At the DD-PBE0 on HSE06 geometries level, Ga on Zr's site in monoclinic ZrO2 in P21/c (charge 0, spin 1/2, about C1 symmetry, nucleus: O with 3 Zr at 2.05 to 2.20 Å, 2.73 Å from the atom with the most spin) (remark: a lower, rearranged state exists; the sign means little, as η is near 1) shows an electric quadrupole interaction constant eQV_zz/h of O-17 of -1.23 MHz.
At the r²SCAN on HSE06 geometries level, vanadium (V, which isn't a vacancy) on Hf's site in monoclinic HfO2 in P21/c (charge -1, spin 1, about C1 symmetry, nucleus: O with 2 Hf at 2.02 to 2.08 Å and 1 V at 2.05 Å, 2.05 Å from the atom with the most spin) shows an electric quadrupole interaction constant eQV_zz/h of O-17 of -1.90 MHz and a site spin magnetisation (Voronoi-cell integration) of 0.030 electrons.
At the r²SCAN on HSE06 geometries level, Ca on Al's site next to interstitial Cu in α-Al2O3 in R-3c (charge -1, spin 1/2, about C3 symmetry, nucleus: O with 3 Al at 1.78 to 1.85 Å and 1 Ca at 2.47 Å, 1.78 Å from the atom with the most spin, mean of 3 alike) (remark: this charge is never the stable one) shows an electric quadrupole interaction constant eQV_zz/h of O-17 of 2.82 MHz and a site spin magnetisation (Voronoi-cell integration) of 0.020 electrons.
At the r²SCAN on HSE06 geometries level, a N atom occupying an O lattice site paired with a La atom occupying a Hf lattice site in HZO in Pc (polar orthorhombic phase, Hf and Zr in alternate (001) planes, charge +1, spin 1/2, on the O site with 2 Hf and 2 Zr at a mean 2.19 Å, about C1 symmetry, nucleus: O with 2 Zr at 2.15 to 2.36 Å and 2 Hf at 2.18 to 2.33 Å, 2.57 Å from the atom with the most spin) (remark: this charge is never the stable one) shows an electric quadrupole interaction constant eQV_zz/h of O-17 of -0.80 MHz and a site spin magnetisation (Voronoi-cell integration) of 0.042 electrons.